Simulation summary

amorphous Si3N4 film surface with NH2 and NH site densities of 4.3 and 4.3 nm⁻², respectively, reaction [C2H3O2]* + Mo(MeCp)(CO)2(NO) → [C2H3O2]Mo(MeCp)(CO)(NO)* + CO (Mo(MeCp)(CO)2(NO) = dicarbonyl(methylcyclopentadienyl)(nitrosyl)molybdenum) at a full inhibitor layer of acetic acid (bound by AcOH + NH2* → C2H3O2* + NH3; 4.3 per nm²), 1.16 nm² surface unit cell, gas-phase pressure of 10 Pa / transition-state theory on optB88-vdW//r²SCAN+rVV10 (remark: not checked against measurements; an unconfirmed saddle; its edge-sharing tetrahedra may be unusually reactive; one patch of a glass that a learned potential made; the slab has a lower form; with estimated vibrations) / Arrhenius activation energy of the reaction from the adsorbed state (250 °C): 1.91 eV / log10 of the rate constant of the reaction from the adsorbed state in s⁻¹ (250 °C): -6.0 / log10 of the reverse rate constant in s⁻¹ (250 °C): 7.4 / log10 of the reaction probability per collision (250 °C): -14.7
W (110), bare, reaction HfI4 → HfI3* + I* at a full inhibitor layer of pyridine (bound by pyridine → C5H4N* + ½ H2; 4.7 per nm²), 1.48 nm² surface unit cell, gas-phase pressure of 10 Pa / transition-state theory on optB88-vdW//r²SCAN+rVV10 (remark: not checked against measurements; from a constrained structure, not a true saddle; the inhibitors move aside, over an unknown barrier; with estimated vibrations) / Arrhenius activation energy of the reaction from the adsorbed state (250 °C): 0.74 eV / log10 of the rate constant of the reaction from the adsorbed state in s⁻¹ (250 °C): 5.0 / log10 of the reverse rate constant in s⁻¹ (250 °C): 12.6 / log10 of the forward rate per site in s⁻¹, ignoring the reverse reaction (250 °C): -4.0
amorphous SiO2 surface with an OH density of 4.1 nm⁻², reaction [C6H4N3]* + RuO4 → [C6H4N3]O2RuO2* at a full inhibitor layer of benzotriazole (bound by benzotriazole + OH* → C6H4N3* + H2O; 2.1 per nm²), 1.45 nm² surface unit cell, gas-phase pressure of 10 Pa / transition-state theory on r²SCAN+rVV10 (remark: not checked against measurements; one patch of a glass that a learned potential made; the slab has a lower form; with estimated vibrations) / Arrhenius activation energy of the reaction from the adsorbed state (250 °C): 0.72 eV / log10 of the prefactor of the reaction from the adsorbed state in s⁻¹ (250 °C): 12.0 / log10 of the rate constant of the reaction from the adsorbed state in s⁻¹ (250 °C): 5.0 / log10 of the reverse rate constant in s⁻¹ (250 °C): 2.6 / log10 of the forward rate per site in s⁻¹, ignoring the reverse reaction (250 °C): -1.0
amorphous Al2O3 surface with an OH density of 7.2 nm⁻², reaction C2H5O* + H2O → EtOH + OH* at a full inhibitor layer of ethanol (bound by EtOH + OH* → C2H5O* + H2O; 5.4 per nm²), 1.11 nm² surface unit cell, gas-phase pressure of 10 Pa / transition-state theory on HSE06-D3(BJ)//r²SCAN+rVV10 (remark: r2SCAN+rVV10 missed its lab check on layers' densities and losses; one patch of a glass that a learned potential made; the reference surface relaxed to a lower form; the slab has a lower form) / Arrhenius activation energy of the reaction from the adsorbed state (250 °C): 0.76 eV / log10 of the rate constant of the reaction from the adsorbed state in s⁻¹ (250 °C): 5.0 / log10 of the reverse rate constant in s⁻¹ (250 °C): 12.3 / log10 of the reaction probability per collision (250 °C): -5.1
Ru (0001), bare, reaction HfCp(OMe)3 → C8H13HfO3* + H* (by C-H scission; HfCp(OMe)3 = (cyclopentadienyl)trimethoxohafnium), 1.01 nm² surface unit cell, gas-phase pressure of 10 Pa / transition-state theory on r²SCAN+rVV10 (remark: this method missed its lab check on sticking probabilities; crowded by its periodic images) / Arrhenius activation energy of the reaction from the adsorbed state (250 °C): 0.37 eV / log10 of the prefactor of the reaction from the adsorbed state in s⁻¹ (250 °C): 13.0 / log10 of the rate constant of the reaction from the adsorbed state in s⁻¹ (250 °C): 9.4 / log10 of the reverse rate constant in s⁻¹ (250 °C): 6.8 / log10 of the reaction probability per collision (250 °C): 0.0
F-terminated amorphous HfO2 (6.7 F nm⁻²), reaction SiMe3(NMe2) → SiMe3* + NMe2* (SiMe3(NMe2) = (dimethylamino)trimethylsilane), 1.19 nm² surface unit cell, gas-phase pressure of 10 Pa / transition-state theory on HSE06-D3(BJ)//r²SCAN+rVV10 (remark: r2SCAN+rVV10 missed its lab check on sticking probabilities; a lower path may exist; one patch of a glass that a learned potential made; the slab has a lower form; with estimated vibrations) / Arrhenius activation energy of the reaction from the adsorbed state (250 °C): 1.50 eV / log10 of the rate constant of the reaction from the adsorbed state in s⁻¹ (250 °C): -2.0 / log10 of the reverse rate constant in s⁻¹ (250 °C): 1.9 / log10 of the forward rate per site in s⁻¹, ignoring the reverse reaction (250 °C): -2.5